First-principles data

a Si vacancy near the interface of pseudomorphic Si0.5Ge0.5 on Si(001), 2.0 Å into the Si from interface 1, at a site bonded to 4 Si / hybrid DFT (HSE06) (remark: one site in one model) / nearest Si–Si spacing across the vacancy for q = +2 3.76 Å